DFT results

Q: What does DFT (r2SCAN) give for Zr4C2PS [#187]?
A: The formation energy from the elements is -1.4 eV per atom.

Task: estimate the r2SCAN+U+rVV10 result for V3SIBr6 [Cm].
Answer: mean Bader effective charge QB of V 1.58 e, mean Bader effective charge QB of S -0.93 e, mean Bader effective charge QB of I -0.45 e and mean Bader effective charge QB of Br -0.56 e

Task: estimate the hybrid DFT (HSE06) result for Co3FeSe4 [#8].
Answer: calculated minimum direct band gap 1.94 eV

Q: What does DFT (r2SCAN) give for Lu3BiSn4O14 [R-3m]?
A: The formation energy from the elements is -2.5 eV per atom.

Task: estimate the DFT (r2SCAN) result for TiVCr [#107].
Answer: real part of the dielectric function at 633 nm 5.9 and imaginary dielectric function ε2(633 nm) 24

Q: What does DFT (r2SCAN) give for YMoFe [R-3m]?
A: The DOS(EF) is 0.85 per eV per atom.

Task: estimate the DFT (r2SCAN) result for MnCoRhSi [#216].
Answer: formation energy from the elements -0.6 eV per atom

Task: estimate the DFT (r2SCAN) result for Nb4GaSnC2 [#187].
Answer: λ at the reflectance dip 490 nm and R at the reflectance dip 46 %

Task: estimate the DFT (r2SCAN) result for MgRh3In2 [#164].
Answer: n(Rh 4d) per atom summed over filled states 8.6, EF-referenced center of mass of the occupied Rh 4d partial DOS -2.15 eV, n(In 5s) per atom summed over filled states 1.1, EF-referenced center of mass of the occupied In 5s partial DOS -6.51 eV, n(In 5p) per atom summed over filled states 2.2 and EF-referenced center of mass of the occupied In 5p partial DOS -3.55 eV

Task: estimate the DFT (r2SCAN) result for Ba2InHfO6 [#225].
Answer: real part of the dielectric function at 633 nm 2.0 and imaginary dielectric function ε2(633 nm) 0.20

Task: estimate the hybrid DFT (HSE06) result for SrFe2P2 [#139].
Answer: calculated E_gap 0.0 eV
In the lab, it shows a band gap of 0 eV (a metal, no gap).

Q: What does r2SCAN+rVV10 give for KLaP2Se6 [P21/c]?
A: The calculated E_gap is 2.4 eV.

Task: estimate the DFT (r2SCAN) result for Y2CoNiZn [#44].
Answer: ⟨V_Bader⟩(Y) 16.2 Å3, ⟨V_Bader⟩(Co) 20.1 Å3, ⟨V_Bader⟩(Ni) 19.8 Å3 and ⟨V_Bader⟩(Zn) 19.6 Å3

Task: estimate the DFT (r2SCAN) result for La12Fe2In3 [#139].
Answer: formation energy from the elements -0.2 eV per atom

Q: What does r2SCAN+U+rVV10 give for K2MoOCl5 [#62]?
A: The formation energy from the elements is -1.8 eV per atom.

Q: What does r2SCAN+rVV10 give for C18H20Li2O12 [P-1]?
A: The elastic tensor component C11 is 38.6 GPa, the elastic tensor component C12 is 15.8 GPa, the elastic tensor component C13 is 15.4 GPa, the elastic tensor component C22 is 22.2 GPa, the elastic tensor component C23 is 12.6 GPa and the elastic tensor component C33 is 45.0 GPa.